| Compound | Space group | System | Method | Remark | Atomic volume [Å³/atom] |
|---|---|---|---|---|---|
| Ba3ScSn2O9 | P-3m1 | - | MACE-MPA-0 (machine-learned potential) | - | 14.8 |
| MoSeTe | Pm | -1% biaxial strain in the (001) plane | rev-vdW-DF2 | - | 23.2 |
| Sr3Sb2O8 | R-3m | - | r2SCAN | - | 15.8 |
| Mn5Al6 | Immm | - | HSE12s | doubtful: it relaxed to a cell whose proportions differ from the given one's by over 8% | 16.6 |
| AuAg6 | R-3m | - | GFN1-xTB (tight binding) | - | 19.2 |
| Ga4PAsSb2 | Amm2 | - | LDA | - | 24.3 |
| SrPtH4 | Immm | - | HSE06 | - | 12.4 |
| InAl2BSb4 | P-4m2 | - | PBEsol | - | 27.5 |
| L12 TiAl3 | Pm-3m | -1.5% biaxial strain in the (001) plane | PBEsol | - | 15.1 |
| Ti6C5N | C2/m | - | GFN1-xTB (tight binding) | - | 9.7 |
| Mn3Fe9NiPt2 | Cm | - | PBEsol | doubtful | 11.5 |
| HfNiGa | P-62m | +1.5% biaxial strain in the (0001) plane | PET-OMat-S (machine-learned potential) | - | 15.6 |